Calculations on the point defect Br_Te (site 1 of 6) in a sheet of Bi1 Sb1 Sc2 Te6 (on 1 of 12 sublattice sites) with LDA (remark: doubtful) yield a work function Φ of 4.75 eV.
With HSE06, we obtain for a (110)-oriented orthorhombic ordered Hf1.5Zr0.5Co surface (space group Pmc21) (7.6 Å thin film) a work function Φ of 3.44 eV.
Calculations on a (100)-oriented tetragonal Fe-Ni-Ga compound Fe3Ni4Ga surface (space group I4/mmm) (8.8 Å thin film) with PBEsol yield a work function Φ of 4.73 eV.
Calculations on a (10-10)-oriented hexagonal W-Ru compound WRu5 surface (space group P-62m) (12.2 Å thin film) with HSE06 yield a work function Φ of 4.41 eV.
With LDA, we obtain for an isolated sheet of monoclinic Mo1 S3 Se1 V1 (space group Cm) (thickness 1 layer) (remark: doubtful) a work function Φ of 6.07 eV.
With HSE12, we obtain for the (11-20) facet of rhombohedral Mo2GaC (molybdenum gallium carbide) (space group R3m) (6.0 Å thin film) a work function Φ of 3.82 eV.
With r²SCAN, we obtain for the (100) surface of NiAg2Zn5 (space group I4/mmm) (10.0 Å film) a work function Φ of 4.39 eV.
Calculations on a (010)-oriented orthorhombic Ge1 Ni1 Pt5 Si2 surface (space group Amm2) (17.3 Å thin film) with PBEsol yield a work function Φ of 5.26 eV.
With HSE06, we obtain for a (110)-oriented tetragonal ordered Ta0.8Nb0.2Ir surface (space group P4/mmm) (8.1 Å thin film) a work function Φ of 4.70 eV.
Calculations on a (001) film of ZnInGa (about 12 Å thick (on the ordered crystal's own axes)) with HSE03 yield a work function Φ of 4.05 eV.
Calculations on a (110)-oriented tetragonal Ti-Ta-Bi compound Ti2TaBi surface (space group P4/mmm) (4.9 Å thin film) with r²SCAN yield a work function Φ of 4.22 eV.
With r²SCAN, we obtain for the (11-20) surface of ZrV3C4 (space group R-3m) (6.0 Å film) a work function Φ of 3.79 eV.
With r²SCAN, we obtain for a (11-20)-oriented hexagonal Ru-Ni compound Ru3Ni surface (space group P-6m2) (6.7 Å thin film) a work function Φ of 4.46 eV.
Calculations on a (110)-oriented tetragonal Ti-Ni-Ag compound TiNiAg surface (space group I4mm) (8.9 Å thin film) with LDA yield a work function Φ of 4.39 eV.
Calculations on the (110) surface of VW2Cr3 (space group P4/mmm) (6.3 Å film) with r²SCAN yield a work function Φ of 4.92 eV.
With SOGGA, we obtain for a (111)-oriented cubic Pu-Rh compound PuRh3 surface (space group Pm-3m) (9.1 Å thin film) a work function Φ of 3.96 eV.
With HSE06, we obtain for a (100)-oriented orthorhombic WP2 surface (9.5 Å thin film) a work function Φ of 4.85 eV.
Calculations on the point defect Ga_Sn (site 1 of 2) in a sheet of Sn3Se4 (tin selenide) (on 1 of 12 sublattice sites) with r²SCAN (remark: doubtful: the cells may differ in a second way, such as a distortion that only some of them made, so their differences needn't come from the stated change) yield a work function Φ of 5.44 eV.
Calculations on a (11-20)-oriented rhombohedral Ti-Co-Al compound TiCoAl2 surface (space group R3m) (8.5 Å thin film) with r²SCAN yield a work function Φ of 3.54 eV.
With PBEsol, we obtain for a (10-10)-oriented rhombohedral Mg-Y compound Mg5Y surface (space group R32) (8.0 Å thin film) a work function Φ of 3.32 eV.
With r2SCAN+rVV10, we obtain for a (11-20)-oriented trigonal Ru-Rh-Ni compound Ru4RhNi surface (space group P3m1) (8.0 Å thin film) a work function Φ of 4.53 eV.
With r2SCAN+rVV10, we obtain for a (010)-oriented monoclinic W-Ni compound W4Ni3 surface (space group Cm) (4.0 Å thin film) (remark: doubtful: the cell's symmetry or starting geometry may have kept it from a lower structure) a work function Φ of 4.48 eV.
Calculations on a (0001)-oriented hexagonal Co-Al compound CoAl3 surface (space group P63/mmc) (11.2 Å thin film) with LDA yield a work function Φ of 3.79 eV.
Calculations on the (100) surface of SrCo2N2 (space group I4/mcm) (6.0 Å film) with r2SCAN+rVV10 yield a work function Φ of 3.07 eV.
With r²SCAN, we obtain for a (110)-oriented tetragonal Ta-W compound Ta5W3 surface (space group P4/mmm) (9.1 Å thin film) a work function Φ of 4.85 eV.
Calculations on a (001)-oriented monoclinic Pd-Au-Sn compound PdAu3Sn6 surface (space group P21/c) (14.4 Å thin film) with PBEsol (remark: doubtful: the cells may differ in a second way, such as a distortion that only some of them made, so their differences needn't come from the stated change) yield a work function Φ of 4.23 eV.
With PBEsol, we obtain for a slab cut parallel to the (100) plane of Mg-Hf-Ni compound MgHf2Ni2 (thickness t ≈ 7 Å (ordered-cell indices), Ti substitution at the outermost Hf sites) a work function Φ of 4.03 eV.
Calculations on a (110)-oriented tetragonal ordered Ta2W0.5Mo2.5 surface (space group P4/mmm) (9.0 Å thin film) with r2SCAN+SOC yield a work function Φ of 4.62 eV.
Calculations on a (010)-oriented orthorhombic Ti-Nb-Ni compound TiNbNi surface (space group Ima2) (12.1 Å thin film) with r2SCAN+rVV10 yield a work function Φ of 3.59 eV.
Calculations on a (110)-oriented orthorhombic V-Ru-Ga compound V2Ru2Ga surface (space group Cmcm) (8.9 Å thin film) with PBEsol yield a work function Φ of 3.90 eV.
Calculations on the (010) surface of CrPdAs (space group Pnma) (3.8 Å film) with HSE06 yield a work function Φ of 4.63 eV.
With PBEsol, we obtain for the (001) surface of Pd3CuZn (space group Cmcm) (6.1 Å film) a work function Φ of 5.06 eV.